a free-standing (100) film of 6 cation layers cut from antipolar orthorhombic (Pbca) HfO2, indexed on a 10.0 × 5.2 × 5.0 Å cell, with 4 H2O taken up on each face per 26 Å² cell
functional: HSE06 on r²SCAN+rVV10 geometries
remark: not checked against measurements; some molecules are loosely bound and turn easily; sensitive to the arrangement of H
absolute electrostatic potential energy difference between the vacuum regions on either side of the slab: 0.01 eV
ionization energy shift with respect to the bare film (referenced to the bulk band edge, average of both faces): 0.05 eV

a free-standing (-101) film of 8 cation layers cut from monoclinic (P21/c) ZrO2, with 1 HCl taken up on each face per 35 Å² cell
functional: r²SCAN+rVV10
remark: not checked against measurements; sensitive to the arrangement of H
absolute electrostatic potential energy difference between the vacuum regions on either side of the slab: 0.00 eV
ionization energy shift with respect to the bare film (referenced to the bulk band edge, average of both faces): 1.48 eV